Q: What does PBEsol give for willemite-II Si3N4 in I-43d (at 16 GPa)?
A: The frequency of the lowest Γ-point optical mode (negative values denote imaginary frequencies) is 267.0 1/cm.

Q: What does MACE-MPA-0 (machine-learned potential) give for MnFeNi6 in Fm-3m?
A: The frequency of the lowest Γ-point optical mode (negative values denote imaginary frequencies) is 137.0 1/cm.

Task: estimate the MACE-MPA-0 (machine-learned potential) result for ordered Si0.5Ge0.5 in Pmma ((010) biaxial strain, ε = +1%).
Answer: frequency of the lowest Γ-point optical mode (negative values denote imaginary frequencies) 107.8 1/cm

Task: estimate the PBEsol result for sinoite (disilicon dinitride oxide) ((100) biaxial strain, ε = +1%).
Answer: frequency of the lowest Γ-point optical mode (negative values denote imaginary frequencies) 163.1 1/cm, mean clamped-ion dielectric constant 3.385 and directionally averaged long-wavelength refractive index 1.840
As measured, unstrained Si2N2O (sinoite, Cmc21) has a refractive index of 1.855 (at 589 nm, middle principal value).